DFT results

A (110) slab of ScAg<sub>8</sub>Zn<sub>2</sub> (#12) (7.9 Å thick film) was studied in PET-OMAD-S (machine-learned potential), where its surface energy equals 1.4 J/m2.

Within HSE06, CoNi<sub>3</sub>Cu<sub>2</sub> (#164) is found to have a calculated band gap of 0.0 eV.

The neutral V<sub>Ca</sub> defect in CaFe<sub>2</sub>Al<sub>3</sub> (#63) (24-site supercell) was studied in PBEsol+DMFT, where its largest lasting moment of a d shell in the paramagnet equals 0.962 μB and its largest instantaneous moment of a d shell equals 1.910 μB.

A vanadium dopant on a silicon site in hafnon (HfSiO<sub>4</sub>) (on 1 of 8 sublattice sites) was studied in r2SCAN, where its net spin moment of the cell equals 1 μB and its largest spin moment on one atom equals 0.769 μB.

Zn<sub>2</sub>In<sub>2</sub>PNO<sub>2</sub> (#6) was studied in LDA (remark: doubtful: it includes the strain energy of another functional's geometry), where its energy of mixing from ZnInNO and ZnInPO in the Pmc21 structure equals 66.24 meV/atom.

A (100) film of BaCuSF (about 8 Å thick) was studied in r2SCAN, where its ionization energy equals 3.5 eV.

Within PBEsol+D3(BJ), a neutral In vacancy (6-fold site) in In3Ga3S8 (Imm2) (28-atom cell) is found to have a density of states within about 0.4 eV of the Fermi level of 0.117 states/eV per atom.

Within LDA, a neutral vacancy on the Te sublattice (site 1 of 2) in monoclinic Y₄SiPTe₂ (P2/m, no. 10) (32-atom cell, from the pure elements) (remark: doubtful: it includes the strain energy of another functional's geometry) is found to have a formation energy of 4.3 eV.

Within r2SCAN, the (110) surface of RbK2H2F (I4/mmm) (8.4 Å film) is found to have a surface energy of 0.2 J/m2.

Within PBEsol, the (11-20) surface of Y4PtZn2Al (R-3m) (9.9 Å film) is found to have a density of states within about 0.2 eV of the Fermi level of 0.737 states/eV per atom.

Within r2SCAN+D3(BJ)-ATM, ZrPtZn (#189) is found to have a formation energy of -0.9 eV/atom.

Within r2SCAN+D3(BJ), a 2D slab of Hf<sub>3</sub>TiS<sub>4</sub>Se<sub>4</sub> (#6) (N = 2 layers) is found to have a calculated smallest direct gap of 0.573 eV.

Within r2SCAN, the (100) surface of CsK2Au2 (Cmc21) (10.3 Å film) is found to have a surface energy of 0.2 J/m2.

Within EV93, a (11-20) slab of In<sub>2</sub>Ga<sub>2</sub>PSb<sub>3</sub> (#156) (10.8 Å thick film) is found to have an ionization energy of 4.4 eV.

The Au<sub>Rh</sub> defect in Mg<sub>4</sub>RhCu<sub>3</sub> (#123) (on 1 of 4 sublattice sites) was studied in HSE06, where its density of states within about 0.4 eV of the Fermi level equals 0.307 states/eV per atom.

Sn substituting for Ga in HfPtGa (P-62c) (1 in 12) was studied in r2SCAN, where its lattice constant a equals 7.139 Å, its lattice constant c equals 7.093 Å, its mean distance from the doped site to its 4 nearest neighbours equals 2.702 Å and its change in volume per atom equals 1.034 %.